| Compound | Symmetry | Case | Method | Remark | Result |
|---|---|---|---|---|---|
| ScAuSi | P-6m2, no. 187 | (11-20) face, 8.4 Å film | PBEsol | - | density of states within about 0.2 eV of the Fermi level 0.582 states/eV per atom |
| Pt3Pd2Zn4 | P-3m1 | - | BLYP | - | density of states within about 0.2 eV of the Fermi level 0.268 states/eV per atom |
| Y2AuSi2 | P4/mbm, no. 127 | - | r2SCAN | - | density of states within about 0.2 eV of the Fermi level 0.508 states/eV per atom |
| ScZrSe | P4/nmm, no. 129 | (101) face, 10.4 Å film | PBEsol | - | density of states within about 0.2 eV of the Fermi level 1.011 states/eV per atom |
| Sc2ZrPd | P4/mmm | - | WC | - | density of states within about 0.2 eV of the Fermi level 1.141 states/eV per atom; mean Fermi velocity 2.945 10⁵ m/s |
| MgNiSi | Pnma, no. 62 | (010) face, 5.9 Å film | r²SCAN+rVV10 | - | density of states within about 0.2 eV of the Fermi level 0.388 states/eV per atom |
| MoPt5 | P-62m | (10-10) surface, 8.3 Å film | PBEsol | - | density of states within about 0.2 eV of the Fermi level 1.201 states/eV per atom |
| selenium | Cmcm, no. 63 | (110) face, 8.7 Å film | PBEsol+D3(BJ) | doubtful | density of states within about 0.2 eV of the Fermi level 0.532 states/eV per atom |
| Hf2Ni2Zn3 | C2/m, no. 12 | (100) face, 4.1 Å film | HSE06 | - | density of states within about 0.2 eV of the Fermi level 0.487 states/eV per atom |
| ScNi2P2 | I4/mmm | - | r²SCAN+rVV10 | - | density of states within about 0.2 eV of the Fermi level 0.279 states/eV per atom |
| HfCoSi | Pnma, no. 62 | (010) face, 5.7 Å film | vdW-DF-C09 | - | density of states within about 0.2 eV of the Fermi level 0.655 states/eV per atom |
| ScCu4P2 | R-3m, no. 166 | - | LDA | - | density of states within about 0.2 eV of the Fermi level 0.193 states/eV per atom |